Y<sub>2</sub>Rh<sub>4</sub>AlGa<sub>3</sub> (Amm2) was studied in LDA (remark: doubtful: it includes the strain energy of another functional's geometry), where its energy relative to the composition-weighted average of YRh<sub>2</sub>Ga<sub>2</sub> and YRh<sub>2</sub>Al<sub>2</sub> in their I4/mmm forms equals -5.616 meV per atom.